DFT results

dissociative ionization of gaseous (CF3CO)2O by electron impact to give CF3CO2 + CF3CO⁺ + 2 e⁻, parent molecule: trifluoroacetic anhydride | B2GP-PLYP-D3(BJ)//ωB97X-D3(BJ) (remark: this method's mean absolute error is over its lab check's limit) | thermodynamic threshold (T = 0 K) 12.36 eV
F-atom loss on electron ionization of gaseous InHF2 (products: InHF⁺ + F + 2 e⁻) | B2GP-PLYP-D3(BJ)//ωB97X-D3(BJ) (remark: not checked against measurements) | thermodynamic threshold (T = 0 K) 12.42 eV
dissociative attachment process e + WOCl4(C2H4) → O + WCl4(C2H4)⁻ in the gas phase | PBE0-D3(BJ)//ωB97X-D3(BJ) (remark: not checked against measurements) | thermodynamic threshold (T = 0 K) 2.38 eV
electron-induced heterolysis La(SH)3 → La(SH)2⁺ + SH⁻ in the gas phase | PBE0-D3(BJ)//ωB97X-D3(BJ) (remark: not checked against measurements) | thermodynamic threshold (T = 0 K) 7.43 eV
gas-phase dissociative ionization e⁻ + Te(iPr)F → Te(iPr) + F⁺ + 2 e⁻ | r2SCAN-D4//ωB97X-D3(BJ) (remark: not checked against measurements; a structure keeps a stray imaginary mode) | thermodynamic threshold (T = 0 K) 21.10 eV
dissociative attachment process e + C3H6 → H + CH3CCH2⁻ in the gas phase, parent molecule: propene | r2SCAN-D4//ωB97X-D3(BJ) (remark: not checked against measurements) | thermodynamic threshold (T = 0 K) 3.88 eV
gas-phase dissociative ionization e⁻ + AlH(NMe3) → Al(NMe3)⁺ + H + 2 e⁻ | CCSD(T)//ωB97X-D3(BJ) (remark: not checked against measurements) | thermodynamic threshold (T = 0 K) 7.78 eV
electron-induced heterolysis BH2(SiH3) → BH2⁺ + SiH3⁻ in the gas phase | PBE0-D3(BJ)//ωB97X-D3(BJ) (remark: not checked against measurements) | thermodynamic threshold (T = 0 K) 10.67 eV
dissociative ionization of gaseous InH2(OH) into InH(OH) + H⁺ + 2 e⁻ by electron impact | r2SCAN-D4//ωB97X-D3(BJ) (remark: not checked against measurements) | thermodynamic threshold (T = 0 K) 16.41 eV
gas-phase dissociative electron attachment e⁻ + 4-MeC6H4NH2 → C7H8N (SMILES Cc1ccc([NH])cc1) + H⁻, parent molecule: 4-methylaniline | CCSD(T)//ωB97X-D3(BJ) (remark: not checked against measurements) | thermodynamic threshold (T = 0 K) 3.11 eV
the gas-phase dissociative ionization e⁻ + SiCpCl2 → SiCl2⁺ + Cp + 2 e⁻ | B2GP-PLYP-D3(BJ)//ωB97X-D3(BJ) (remark: not checked against measurements) | thermodynamic threshold (T = 0 K) 10.87 eV
electron-impact dissociative attachment of IO2 gas forming IO and O⁻ | r2SCAN-D4//ωB97X-D3(BJ) (remark: not checked against measurements) | thermodynamic threshold (T = 0 K) 1.17 eV
gas-phase dissociative ionization e⁻ + GaMe(SiMe3) → Ga(SiMe3) + CH3⁺ + 2 e⁻ | PBE0-D3(BJ)//ωB97X-D3(BJ) (remark: not checked against measurements) | thermodynamic threshold (T = 0 K) 11.85 eV
gas-phase dissociative ionization e⁻ + HfCl3(StBu) → HfCl2(StBu) + Cl⁺ + 2 e⁻ | PBE0-D3(BJ)//ωB97X-D3(BJ) (remark: not checked against measurements) | thermodynamic threshold (T = 0 K) 18.23 eV
electron-impact dissociative attachment of SiCl2(PH3) gas forming SiCl(PH3) and Cl⁻ | B2GP-PLYP-D3(BJ)//ωB97X-D3(BJ) (remark: not checked against measurements) | thermodynamic threshold (T = 0 K) 0.60 eV
electron-impact dissociative attachment of AlFCl2 gas forming AlCl2 and F⁻ | CCSD(T)//ωB97X-D3(BJ) (remark: not checked against measurements) | thermodynamic threshold (T = 0 K) 3.32 eV
dissociative attachment process e + SOF2 → O + SF2⁻ in the gas phase | CCSD(T)//ωB97X-D3(BJ) (remark: not checked against measurements) | thermodynamic threshold (T = 0 K) 4.03 eV
polar dissociation of an isolated CuClBr molecule to CuBr⁺ and Cl⁻ by electron impact | r2SCAN-D4//ωB97X-D3(BJ) (remark: not checked against measurements) | thermodynamic threshold (T = 0 K) 9.04 eV
gas-phase dissociative electron attachment e⁻ + Ge(OH)(OiPr) → Ge(OH)⁻ + OiPr | B2GP-PLYP-D3(BJ)//ωB97X-D3(BJ) (remark: not checked against measurements) | thermodynamic threshold (T = 0 K) 3.59 eV
gas-phase dissociative electron attachment e⁻ + MoCl(NCMe) → Mo(NCMe) + Cl⁻, NCMe: acetonitrile | PBE0-D3(BJ)//ωB97X-D3(BJ) (remark: not checked against measurements; a ground state's spin is unsure) | thermodynamic threshold (T = 0 K) 0.98 eV
dissociative attachment process e + ZrCl2(OH) → Cl + ZrCl(OH)⁻ in the gas phase | r2SCAN-D4//ωB97X-D3(BJ) (remark: not checked against measurements) | thermodynamic threshold (T = 0 K) 4.52 eV
the gas-phase dissociative ionization e⁻ + ScCl2(OEt) → ScCl(OEt)⁺ + Cl + 2 e⁻ | CCSD(T)//ωB97X-D3(BJ) (remark: not checked against measurements) | thermodynamic threshold (T = 0 K) 11.61 eV
F-atom loss on electron ionization of gaseous C2F5Cl (products: CF2ClCF2⁺ + F + 2 e⁻), parent molecule: chloropentafluoroethane | B2GP-PLYP-D3(BJ)//ωB97X-D3(BJ) (remark: this method's mean absolute error is over its lab check's limit) | thermodynamic threshold (T = 0 K) 14.15 eV
production of SiH3⁻ plus TeCl by dissociative attachment of a free electron to vapor-phase Te(SiH3)Cl | PBE0-D3(BJ)//ωB97X-D3(BJ) (remark: not checked against measurements) | thermodynamic threshold (T = 0 K) 1.18 eV